{"formula": "monoclinic LaAu₃Ge", "sg": "Cm, no. 8", "xc": "PBEsol", "calculated band gap [eV]": 0.0}
{"formula": "monoclinic AgTeI(010) slab", "sg": "C2/m, no. 12", "case": "10.5-Å-thick slab", "xc": "r2SCAN", "calculated band gap [eV]": 0.0}
{"formula": "tetragonal CsRu₂As₂", "sg": "I4/mmm, no. 139", "xc": "HSE06", "calculated band gap [eV]": 0.0}
{"formula": "tetragonal In₂PbF₄", "sg": "I4/mmm, no. 139", "case": "nanosheet, layer count 4", "xc": "HISS+SOC", "calculated band gap [eV]": 1.4}